Calculated properties

Within rev-vdW-DF2, AlHF(a) → AlH(a) + F(a) on the Pt(111) facet (remark: the saddle has no imaginary mode on a rigid slab) is found to have a Al-F distance in the transition state (breaking bond) of 4.33 Å, a net Bader charge on the adsorbate in the transition state of 0.84 e and a zero-point correction to the forward barrier of -0.02 eV.
Within rev-vdW-DF2, the reaction Al(N(CH3)2)3F* → Al(N(CH3)2)3* + F* on Al/Ru-terminated RuAl(110) (remark: a much lower path may exist) is found to have a Al-F distance in the transition state (breaking bond) of 2.43 Å, a magnitude of the transition state's imaginary frequency (rigid slab) of 86 cm-1, a net Bader charge on the adsorbate in the transition state of -0.80 e and a zero-point correction to the forward barrier of -0.10 eV.
the reaction Al(CH3)ClF* → Al(CH3)Cl* + F* on Al-terminated D023-ZrAl3(110) was studied in rev-vdW-DF2, where its Al-F distance in the transition state (breaking bond) equals 3.36 Å, its magnitude of the transition state's imaginary frequency (rigid slab) equals 77 cm-1, its net Bader charge on the adsorbate in the transition state equals -1.43 e and its zero-point correction to the forward barrier equals -0.02 eV.
Within rev-vdW-DF2, the reaction AlFI* → AlI* + F* on Al-terminated Ni2Al3(10-11) is found to have a Al-F distance in the transition state (breaking bond) of 2.67 Å, a magnitude of the transition state's imaginary frequency (rigid slab) of 61 cm-1 and a zero-point correction to the forward barrier of -0.01 eV.